DFT results

## monoclinic GdY3(PO4)4 (space group Cm)
r2SCAN meta-GGA results
density of states effective mass for electrons: 44 m_0
CB effective density of states at room temperature: 7.3e+21 cm⁻³
energy separation to the next conduction band of the same spin: 0.00 eV
exchange splitting between the conduction band minima of the two spin channels: 1.30 eV
m_h*: 3.3 m_0
DOS effective mass m*_DOS (holes): 4.1 m_0

## tetragonal HfRh2IrB (space group P4/mmm)
r2SCAN meta-GGA results
electronic density of states N(E_F) with SO coupling: 0.04 per eV per atom
spin-orbit-corrected cohesive energy E_coh: 6.59 eV atom⁻¹